Simulation summary

- Ge₂P₂Zn [P1]: r²SCAN gravimetric O₂ uptake in the first step 35.2 %
- IrSe₃Tl [Cmcm]: r²SCAN+rVV10 gravimetric O₂ uptake in the first step 3.8 %
- CdIn₂S₄ [I4̄]: r²SCAN+rVV10 gravimetric O₂ uptake in the first step 54.4 %
- CuIN₂ [Pmn2₁]: r²SCAN gravimetric O₂ uptake in the first step 1.5 %
- Au₃CuS₂ [P1̄]: r²SCAN gravimetric O₂ uptake in the first step 8.9 %
- Nb₂S₁₁Tl₄ [C2]: r²SCAN+rVV10 gravimetric O₂ uptake in the first step 5.9 %